* orthorhombic Sr₂BaS₃ (Immm, #71): revPBE0 calculated Eg 4.08 eV
* orthorhombic Mo₁₃Nb₃ (Amm2, #38), pressure: 10 GPa: HISS calculated Eg 0.00 eV
* monoclinic ordered Ge₁.₅Si₁.₅N₄ (C2, #5): evGW@r2SCAN calculated Eg 5.42 eV
* monoclinic SnMoS₂Se₂ (C2/m, #12): HSE06 calculated Eg 0.00 eV
* AuCl3 (P21/c), +4.5% shear strain between [001] and [010]: M08-HX calculated Eg 4.99 eV
* monoclinic MoLi₂Ag₂O₄ (C2/m, #12): r2SCAN calculated Eg 0.00 eV
* trigonal Zr₆N (P3̄1m, #162), under uniaxial strain of +1% in the [112̄0] direction, other dimensions fixed: LDA calculated Eg 0.00 eV
* orthorhombic ordered Ga₀.₅In₀.₅P₀.₅As₀.₅ (Pmm2, #25), pressure: 2 GPa: B1WC calculated Eg 1.27 eV
* C15 Ru₂Pu: optB86b-vdW calculated Eg 0.00 eV; vs lab value: band gap 0 eV (MgCu2 type, metallic, no gap)
* tetragonal SnMgCs₂P₂ (P4̄m2, #115): N12-SX calculated Eg 0.00 eV
* orthorhombic Ti₂WZrSi₄ (Pmmm, #47): PBEsol calculated Eg 0.00 eV
* triclinic ordered CdSn₀.₅Ge₀.₅P₁.₅As₀.₅ (P1, #1): CAM-B3LYP calculated Eg 3.45 eV